Simulation summary

- rhombohedral Cd4ZnS4Se (R3m, #160): PBEsol formation energy from the elements -0.65 eV per atom
- TaPt2S2Se4 (Cm), sheet, 2 layers: rVV10 near-Fermi-level density of states (DOS, window half-width ≈ 0.2 eV) 0.470 states/eV per atom
- rhombohedral Ag7Cu2 (R-3, #148), (10-11) slab, 8.3 Å thick film: HSE06 calculated band-gap energy 0.00 eV
- hexagonal Ta3Te4 (P63/m, #176), (0001) slab, 3.6 Å thick film: PBEsol work function 4.10 eV
- Zr6Sn2Ge (P-62m): TM calculated band-gap energy 0.00 eV
- hexagonal WMoSe4 (P-6m2, #187), neutral Mo_{i} center, periodic cell with 24 atoms: MS1 (remark: doubtful: the moment doesn't fit the electron count, so bands are partly filled on this k-mesh) total spin magnetic moment of the cell 0.822 Bohr magnetons, maximum local spin moment 0.443 Bohr magnetons
- tetragonal Sc5CoAg4 (P4/mmm, #123), (1 1 0) slab, 9.2 Å thick film: HSE06 total magnetic moment per atom 0.05 μ_B/atom
- hexagonal Zr3PdNiCuAl3 (P-6, #174), neutral V_{Al} center, 27-atom host supercell, chemical potentials taken from the elemental phases: rMS-RPBEl (remark: doubtful: it includes the strain energy of another functional's geometry) E_form 3.14 eV
- cubic FeCoGaSi (F-43m, #216): PBEsol near-Fermi-level density of states (DOS, window half-width ≈ 0.4 eV) 0.592 states/eV per atom
- hexagonal Ti6GeSi2 (P-62m, #189), (10-10) slab, 11.9 Å thick film: HSE06 near-Fermi-level density of states (DOS, window half-width ≈ 0.2 eV) 0.502 states/eV per atom
- tetragonal RbNaSe (P4/nmm, #129), (1 0 0) slab, 4.8 Å thick film: HSEsol EA 1.03 eV
- tetragonal Au3Cu (I4/mmm, #139), (1 0 0) slab, 5.9 Å thick film: r2SCAN surface formation energy 1.20 J/m2
- Sr3CoC3P2N (Pm): PBEsol average electron effective mass 1.80 m₀
- SiP (R3m), sheet, 1 layer: r2SCAN+D3(BJ) mh* (harmonic average over directions) 2.792 m₀
- L12 Fe3Ni (Pm-3m, #221), (1 1 1) slab, 4.0 Å thick film: EAM (force field) surface formation energy 1.40 J/m2
- hexagonal IrB3 (P63/mmc, #194), neutral V_{Ir} center, periodic cell with 32 atoms: r2SCAN near-Fermi-level density of states (DOS, window half-width ≈ 0.4 eV) 0.295 states/eV per atom
- tetragonal Rb2TaSCl5 (I4mm, #107): LDA calculated widest DOS gap near the Fermi level EF 2.030 eV, calculated energy gap between occupied and unoccupied states 2.030 eV
- orthorhombic In4GaP3Sb2 (F222, #22), Se_{Sb} center, 1 of 6 replaced: r2SCAN+SOC (remark: doubtful: it includes the strain energy of another functional's geometry) substitutional energy -0.41 eV
- AcCN2F (P21/m), B substituting for C, 1 in 6: MACE-MPA-0 (machine-learned potential) substitutional energy -0.34 eV
- cubic LaRhSi (P213, #198), Sn_{Si} center, 1 of 8 replaced: HSE06 (remark: doubtful: it includes the strain energy of another functional's geometry) substitutional energy 0.79 eV
- triclinic MnBiNbO5 (P1, #1), Pb_{Bi} center, 1 of 4 replaced: r2SCAN substitutional energy -0.32 eV
- Fr2CrSe2 (Ibam), In substituting for Cr, 1 in 6: mBEEF (remark: doubtful: it includes the strain energy of another functional's geometry) substitutional energy -0.24 eV
- stannite Cu2CdSnSe4 (I-42m, #121), Ru_{Cu} center, 1 of 8 replaced: GAM (remark: doubtful: it includes the strain energy of another functional's geometry) substitutional energy 2.22 eV
- monoclinic In3AlP2SbAs (Cm, #8): mBJ mh* (harmonic average over directions) 0.226 m₀
- BaPdGa (P213): PBEsol Poisson's ratio (Voigt–Reuss–Hill average) 0.411, vL (polycrystal) 3.073 km s⁻¹, aggregate shear-wave velocity VS 1.191 km s⁻¹, Debye temperature from elastic constants 135.1 K
- hexagonal Y3RhPd2Sn3 (P-62m, #189): PET-OMat-S (machine-learned potential) G_VRH 36.21 GPa, isotropic Young's modulus in the Voigt–Reuss–Hill (VRH) scheme 96.45 GPa, single-crystal elastic constant C11 157.2 GPa, single-crystal elastic constant C12 55.53 GPa, single-crystal elastic constant C13 87.90 GPa, single-crystal elastic constant C33 97.49 GPa
- orthorhombic Bi4S3OTe2 (C222, #21): SevenNet-l3i5 (machine-learned potential) frequency of the highest optical mode at Γ in the computed cell 365.6 cm⁻¹
- tetragonal ScGeTaO6 (P42nm, #102), (1 0 0) slab, 7.0 Å thick film: HSE06 IP 8.72 eV
- orthorhombic CrIr5 (Cmmm, #65), (0 1 0) slab, 5.7 Å thick film: r2SCAN near-Fermi-level density of states (DOS, window half-width ≈ 0.2 eV) 1.006 states/eV per atom, spin polarization near EF 23.27 %, maximum local spin moment 2.178 Bohr magnetons
- trigonal In3AlAs2Sb2 (P3m1, #156), Ge_{Sb} center (site 2 of 2), 1 of 8 replaced: r2SCAN+D3(BJ)+SOC substitutional energy 0.48 eV
- monoclinic In3Ga4AlP8 (Pm, #6), neutral V_{P} center (site 2 of 8), periodic cell with 32 atoms: r2SCAN (remark: doubtful: the moment doesn't fit the electron count, so bands are partly filled on this k-mesh) total spin magnetic moment of the cell 0.770 Bohr magnetons, maximum local spin moment 0.099 Bohr magnetons
- LaCoNiP2 (I-4m2), (100) surface, 7.6 Å film: r2SCAN near-Fermi-level density of states (DOS, window half-width ≈ 0.2 eV) 0.539 states/eV per atom, spin polarization near EF 15.82 %, maximum local spin moment 1.021 Bohr magnetons